Computed values

We ran r2SCAN+rVV10 on graphene-adsorbed MoO2Cl2 (free-standing sheet, no substrate) (molecularly adsorbed at 0.77 per nm²) and found that its minimum nonbonded Mo(ads)···C(surf) distance is 3.86 angstrom, its maximum adsorption-induced Mo–O bond length change is 0.004 angstrom and its maximum adsorption-induced Mo–Cl bond length change is 0.003 angstrom.